Calculated properties

| Formula | Space group | Case | Method | Remark | Result |
|---|---|---|---|---|---|
| Ca3SiO5 | P63mc, No. 186 | Vac_Si⁰, periodic cell with 36 atoms | HSE | - | avg. 1NN radial relaxation around the defect (+ outward, − inward) 0.421 Å; maximum host-atom displacement Δr_max 0.526 Å |
| MnPd5As | P4/mmm, No. 123 | Ge_As, 1 of 4 replaced | GGA-PBEsol | - | ΔE_sub -0.2 eV |
| Mn3Fe3Ge2 | P-6m2, No. 187 | B_i⁰, vs. pure elements, 24 atoms/cell | r²SCAN | - | E_f 0.2 eV |
| Hf3Cu4Ge2 | P-62m | - | DFT-LDA | - | density of states within about 0.4 eV of the Fermi energy 0.339 states/eV per atom |
| NpSeO5 | P21/m, No. 11 | two-dimensional crystal, 1-layer-thick film | r2SCAN+D3(BJ) | - | total magnetic moment per atom 0.1 μB per atom |
| KAgF6 | R-3m, No. 166 | - | HSE | - | computed Eg 3.6 eV |
| La5AuSn2 | Pbam, No. 55 | - | HSE | - | density of states within about 0.4 eV of the Fermi energy 0.693 states/eV per atom |
| (11-20)-oriented ScAgSn surface | P-6m2, No. 187 | 11.7 Å thin film | WC | - | density of states within about 0.2 eV of the Fermi energy 0.798 states/eV per atom |
| (11-20)-oriented Hf4AuGeN2 surface | P-6m2, No. 187 | 4.8 Å thin film | GGA-PBEsol | - | surface energy 2.0 J m⁻² |
| SrV4O10 | P-1 | Pd substituting for V (site 2 of 4), 1 in 8 | PBEsol+DMFT | - | largest long-lived d-shell local moment in the paramagnetic state 0.920 μ_B; largest instantaneous d-shell magnetic moment 1.614 μ_B |
| VGe2O6 | C2/c, No. 15 | - | r²SCAN | without LO-TO splitting | ω_max(Γ) 981 cm^-1 |
| (11-20)-oriented Co3PdNi2 surface | P3m1, No. 156 | 7.6 Å thin film | r2SCAN+rVV10 | - | total magnetic moment per atom 1.3 μB per atom |